First-principles data

When AgRh<sub>3</sub>Ni<sub>4</sub>Pt (Cm, monoclinic) is calculated with r2SCAN+rVV10, the magnetic moment is 0.76 μB/atom.

When In<sub>5</sub>S<sub>7</sub> (C2/m, monoclinic) is calculated with r2SCAN, the lattice constant a is 12.73 Å, the lattice constant b is 3.790 Å and the lattice constant c is 11.47 Å.

We ran r2SCAN on CaHgSn (P6<sub>3</sub>mc, hexagonal) and found that its lattice constant a is 4.833 Å, its lattice constant c is 7.809 Å, its density is 7.555 g/cm³, its mean distance to the nearest neighbour is 2.982 Å and its shortest distance between two atoms is 2.901 Å.

When RuRhCoNi2 (Cm) is calculated with WC, the magnetic moment is 0.35 μB/atom.

When La<sub>3</sub>CePt<sub>16</sub>In<sub>4</sub> (P-43m, cubic) is calculated with r2SCAN, the density is 15.17 g/cm³, the mean distance to the nearest neighbour is 2.838 Å, the lattice constant a is 7.680 Å, the mean distance from Ce to its 16 nearest neighbours is 3.191 Å and the mean distance from La to its 16 nearest neighbours is 3.230 Å.

We ran HSE06 on the (110) surface of Ti2TaIr (P4/mmm) (6.5 Å film) and found that its density of states within about 0.2 eV of the Fermi level is 0.560 states/eV per atom.

We ran HSE06 on a (010) slab of CuClI (P-1, triclinic) (film 11.7 angstroms in thickness) (remark: doubtful: the run may have ended in a false, metastable or unconverged electronic or spin state) and found that its density of states within about 0.2 eV of the Fermi level is 0.609 states/eV per atom.

When a (11-20) slab of Fe<sub>5</sub>Co (P-3m1, trigonal) (film 4.0 angstroms in thickness) is calculated with vdW-DF2, the density of states within about 0.2 eV of the Fermi level is 1.148 states/eV per atom, the spin polarisation near the Fermi level is -38.69 % and the largest spin moment on one atom is 2.536 μB.

When a two-dimensional (2D) nanosheet of Th<sub>2</sub>S<sub>2</sub>SeH<sub>2</sub> (R-3m, rhombohedral) (2-layer) is calculated with rVV10, the electron effective mass is 0.68 m_e.

When a (10-10) slab of Cd<sub>6</sub>S<sub>2</sub>Se<sub>3</sub>Te (P31m, trigonal) (film 6.4 angstroms in thickness) is calculated with HSE06, the surface energy is 0.32 J/m2.

When La3Pd2CuIn3 (P-62m) is calculated with PBEsol (remark: without LO-TO splitting), the highest zone-center phonon is 170 cm-1.

When TaNb<sub>2</sub>WS<sub>2</sub>O<sub>6</sub> (Cm, monoclinic) is calculated with PBEsol+DMFT, the largest lasting moment of a d shell in the paramagnet is 0.189 μB, the largest instantaneous moment of a d shell is 1.548 μB and the mass enhancement of the quasiparticles is 1.103.

When LaTaN<sub>2</sub>O (Pbcm, orthorhombic) is calculated with PBEsol (remark: doubtful), the hole mass (harmonic mean over directions) is 3.584 m_e.

We ran MACE-MPA-0 (machine-learned potential) on a (001) slab of TaNb<sub>2</sub>Ge<sub>6</sub> (C222, orthorhombic) (film 6.7 angstroms in thickness) and found that its surface energy is 1.43 J/m2.

When a W substitutional on Ti (WTi) in D019 Ti<sub>3</sub>In (1/18 substitution) is calculated with PET-OMat-S (machine-learned potential), the substitution energy is 0.57 eV.

We ran rSCAN on LaTl<sub>2</sub>BiSe<sub>4</sub> (P2/m, monoclinic) and found that its hole mass (harmonic mean over directions) is 0.389 m_e.

We ran PBEsol on YScAl<sub>4</sub>N<sub>6</sub> (Pm, monoclinic) and found that its hole mass (harmonic mean over directions) is 0.424 m_e and its energy of mixing from YSc5N6 and YAl5N6 in the P2/m structure is 85.77 meV/atom.

We ran SOGGA11 on a neutral Zn vacancy in Ni4Zn (R-3m) (35-atom cell, Ni-rich) (remark: doubtful: it includes the strain energy of another functional's geometry) and found that its formation energy is -0.02 eV.

When a neutral As vacancy (VAs) (site 2 of 5) in GaAl<sub>5</sub>As<sub>5</sub>Sb (P3m1, trigonal) (48-atom cell, μ<sub>i</sub> = μ<sub>i</sub>(pure element)) is calculated with r2SCAN+D3(BJ) (remark: doubtful), the formation energy is 3.38 eV.

When Ba<sub>4</sub>Hf<sub>2</sub>ZrTiS<sub>12</sub> (I4mm, tetragonal) is calculated with TM, the theoretical band gap is 0.40 eV.

When a (11-20) slab of Zr<sub>4</sub>Sb<sub>2</sub>AsP (P-3m1, trigonal) (film 7.7 angstroms in thickness) is calculated with r2SCAN (remark: doubtful: it includes the strain energy of another functional's geometry), the surface energy is 1.52 J/m2.

We ran PBEsol on a (100) slab of lead zirconate (P2<sub>1</sub>/c, monoclinic) (film 13.9 angstroms in thickness) and found that its surface energy is 0.46 J/m2.

When a (110) slab of MgZrRhZn (F-43m, cubic) (film 4.5 angstroms in thickness) is calculated with r2SCAN, the work function is 3.74 eV.

We ran r2SCAN on Pd substituting for Si (site 3 of 3) in 6H-SiC (P63mc) (1 in 24) and found that its substitution energy is 5.18 eV.